* ScPdP (P31m, no. 157), neutral antisite scandium on the palladium sublattice (Sc(Pd)), supercell size: 27 atoms, reference: pure elements: DFT-HSE06 (remark: doubtful: it includes the strain energy of another functional's geometry) formation energy 1.4 eV
* nickel tungsten oxide (P2/c, no. 13), titanium substituting for tungsten (Ti(W)), 1/4 substitution: r²SCAN+rVV10 (remark: not the ground state) net spin moment of the cell 6 μB, largest spin moment on one atom 1.514 μB
* Ca2MgS3(11-20) (P-3m1, no. 164), 9.7-Å-thick slab: DFT-HSE06 surface energy 0.9 J/m²
* La4GeTe3 (Cmmm): DFT-HSE06 density of states within about 0.4 eV of the Fermi level 0.365 states/eV per atom